Calculated properties

Crystal  Case  Theory  Remark  Result
perovskite BaTiO3 with 2 K for Ba and 2 Ta for Ti in 8 formula units  one quasi-random cell, stress-free, space group Cm, pseudocubic axes a ≤ b ≤ c, single domain at 0 K and fixed strain  r2SCAN+rVV10 with PBEsol's Born charges and ε∞  this method missed its lab check; the cell is polar, so this may be a frozen ferroelectric's response  large-signal εr (E ∥ b, ±1 MV/cm) 70.4; electric-field-induced polarisation at 1 MV/cm along the stiffer of +b and −b 5.28 μC/cm²; stored energy density U under an electric field of 1 MV/cm in the less polarizable sense along b 2.49 J/cm³; induced polarisation along the b axis at 1 MV/cm (softer polarity) 7.01 μC/cm²; charged energy density for a b-axis field of 1 MV/cm with the dielectrically softer polarity 3.62 J/cm³
Ca/Zr co-doped SrTiO3 perovskite (6 Ca replacing Sr and 6 Zr replacing Ti per 8 f.u.)  one quasi-random cell, stress-free, space group P1, pseudocubic axes a ≤ b ≤ c, single domain at 0 K and fixed strain  DFT (PBEsol)  not checked against measurements; the perovskite cell's tilts and polarity may come from its cation order; the cell is polar, so this may be a frozen ferroelectric's response; omits the quantum motion that keeps real SrTiO3 non-polar  effective dielectric constant along the a axis over a ±1 MV/cm field range 76.7; change in a-axis polarization from 0 to 1 MV/cm for the field polarity with the smaller response 5.91 μC/cm²; energy storage density (ESD) at 1 MV/cm in the stiffer of the ±a directions 2.79 J/cm³; dielectric polarisation induced along a by a 1 MV cm⁻¹ field in the higher-permittivity sense 7.50 μC/cm²; a-axis stored energy density U at 1 MV/cm for the softer polarity 3.76 J/cm³
Gd-substituted BaZrO3 perovskite (2 Gd replacing Ba, 1 Ba vacancy, 8-f.u. cell)  lowest arrangement found, stress-free, space group Pmm2, pseudocubic axes a ≤ b ≤ c, single domain at 0 K and fixed strain  DFT (LDA)  not checked against measurements  large-signal εr (E ∥ c, ±1 MV/cm) 31.6; change in c-axis polarization from 0 to 1 MV/cm 2.71 μC/cm²; energy-storage density W at E = 1 MV/cm (E ∥ c) 1.35 J/cm³
(110) SrTiO3/SrHfO3 perovskite SL  2 and 2 cation planes in turn, stress-free, space group Pc, pseudocubic axes a ≤ b, single domain at 0 K and fixed strain  DFT (LDA)  the same calculation in r2SCAN+rVV10 missed its lab check; the cell is polar, so this may be a frozen ferroelectric's response; omits the quantum motion that keeps real SrTiO3 non-polar  out-of-plane εr between E = ±1 MV/cm 61.0; electric-field-induced polarisation along the stacking direction at 1 MV/cm 5.31 μC/cm²; stored energy density at an out-of-plane field of 1 MV/cm 2.64 J/cm³
perovskite BaZrO3 with 1 Mg_Zr and 1 W_Zr substitutions in 8 formula units  lowest arrangement found, stress-free, space group C2/m, pseudocubic axes a ≤ b ≤ c, single domain at 0 K and fixed strain  r2SCAN+rVV10 with PBEsol's Born charges and ε∞  not checked against measurements; its symmetry isn't settled  large-signal εr (E ∥ b, ±1 MV/cm) 75.8; induced polarisation along the b axis at 1 MV/cm 6.62 μC/cm²; dielectric energy density at an applied field of 1 MV/cm in the b direction 2.84 J/cm³
In/F co-doped CaTiO3 perovskite (1 In replacing Ti and 1 F replacing O per 8 f.u.)  lowest arrangement found, stress-free, space group P1, pseudocubic axes a ≤ b ≤ c, single domain at 0 K and fixed strain  DFT (LDA)  the same calculation in r2SCAN+rVV10 missed its lab check; functionals disagree on how polar it is; the cell is polar, so this may be a frozen ferroelectric's response; r2SCAN+rVV10 overestimates undoped CaTiO3's permittivity  large-signal εr (E ∥ b, ±1 MV/cm) 135; electric-field-induced polarisation at 1 MV/cm along the stiffer of +b and −b 9.25 μC/cm²; stored energy density U under an electric field of 1 MV/cm in the less polarizable sense along b 3.83 J/cm³; induced polarisation along the b axis at 1 MV/cm (softer polarity) 14.46 μC/cm²; charged energy density for a b-axis field of 1 MV/cm with the dielectrically softer polarity 5.40 J/cm³
Cd-substituted perovskite SrHfO3 (1 Cd on Sr sites per 8 formula units)  stress-free, space group P-4m2, pseudocubic axes a ≤ b ≤ c, single domain at 0 K and fixed strain  r2SCAN+rVV10 with PBEsol's Born charges and ε∞  not checked against measurements  large-signal εr (E ∥ c, ±1 MV/cm) 35.5; change in c-axis polarization from 0 to 1 MV/cm 3.06 μC/cm²; energy-storage density W at E = 1 MV/cm (E ∥ c) 1.54 J/cm³
perovskite SrHfO3 with 2 K for Sr and 1 O vacancy in 8 formula units  lowest arrangement found, stress-free, space group Pm, pseudocubic axes a ≤ b ≤ c, single domain at 0 K and fixed strain  DFT (PBEsol)  not checked against measurements  effective dielectric constant along the a axis over a ±1 MV/cm field range 29.9; change in a-axis polarization from 0 to 1 MV/cm for the field polarity with the smaller response 2.52 μC/cm²; energy storage density (ESD) at 1 MV/cm in the stiffer of the ±a directions 1.25 J/cm³; dielectric polarisation induced along a by a 1 MV cm⁻¹ field in the higher-permittivity sense 2.59 μC/cm²; a-axis stored energy density U at 1 MV/cm for the softer polarity 1.30 J/cm³